Crystal & Space group & Method & Polarization extinction ratio (PER) of the wire grid at 365 nm [dB] & Wire-grid polarizer transmittance at 365 nm [%] \\
\hline
PrPd2Sn4 & Cmcm & Meep, on r2SCAN+rVV10 & 29.4 & 66 \\
LaCu$_{3}$Si$_{2}$ & No. 12 & Meep, on r2SCAN & 26.0 & 65 \\